| Compound | Symmetry | System | Functional | Remark | Largest local magnetic moment (spin contribution) [Bohr magnetons] |
|---|---|---|---|---|---|
| monoclinic CoGeO$_2$ | Cm | - | r2SCAN+rVV10 | not the ground state | 1.094 |
| orthorhombic CrAs$_2$ | Pnnm | 90° spiral spin structure | HSE06 | - | 2.181 |